When rhombohedral SrUO4 (T = 600 K) is calculated with r²SCAN, the upper cut-off frequency enclosing 50% of the integrated spectral thermal conductivity κ(ω) is 80 cm⁻¹ and the upper cut-off frequency enclosing 90% of the integrated spectral thermal conductivity κ(ω) is 411 cm⁻¹. We ran r²SCAN on TaMnCoGa (F-43m, cubic) (T = 600 K) and found that its upper cut-off frequency enclosing 50% of the integrated spectral thermal conductivity κ(ω) is 93 cm⁻¹ and its upper cut-off frequency enclosing 90% of the integrated spectral thermal conductivity κ(ω) is 200 cm⁻¹.